Simulation summary

cubic RbReO3 [Pm-3m, #221] / PBEsol / V/N 12 Å^3/atom